Computed values

Within AM05, Ni2Au in P-3m1 (on the lattice of Rh2Au) is found to have a density of states N(E) averaged over approximately E_F ± 0.2 eV of 1.766 states/eV per atom, a mean Fermi velocity ⟨v_F⟩ of 2.007 10⁵ m/s, a spin polarisation of the electronic states near the Fermi level of -78.84 % and a max. atomic spin moment m_s of 0.766 Bohr magnetons.
orthorhombic Nb2SbO7F in #65 (under biaxial strain of +3% in the (001) plane) was studied in HSE06 hybrid DFT, where its mean atomic volume equals 12.5 Å3/atom.
Within r2SCAN meta-GGA, monoclinic AgFeBr2I2 in #5 is found to have a max. atomic spin moment m_s of 3.776 Bohr magnetons.
trigonal TaRu2P2 in #164 was studied in optPBE-vdW, where its mean atomic volume equals 15.2 Å3/atom.
orthorhombic FeGaIn in #47 (ISPIN = 1) was studied in r2SCAN meta-GGA, where its density of states N(E) averaged over approximately E_F ± 0.4 eV equals 0.750 states/eV per atom.
C7H7ClO4 in P-1 (+3% biaxial strain in the (010) plane) was studied in r²SCAN+D3(BJ), where its calculated minimum direct band gap equals 3.066 eV.
orthorhombic TiPtSi2 in #47 was studied in DFT-LDA, where its density of states N(E) averaged over approximately E_F ± 0.2 eV equals 0.556 states/eV per atom and its mean Fermi velocity ⟨v_F⟩ equals 4.551 10⁵ m/s.
BaIn4Sb2 in C2/m (+1.5% shear strain between [001] and [010]) was studied in r2SCAN meta-GGA, where its density of states N(E) averaged over approximately E_F ± 0.2 eV equals 0.260 states/eV per atom.